DFT results

crystal  space group  theory  splitting of the top two valence bands [eV]
CaCePa₂O₈  No. 119  DFT (r2SCAN)  0.21